Simulation summary

[GGA-PBEsol] Cu3Bi in Fm-3m: atomic volume = 15.6 Å3/atom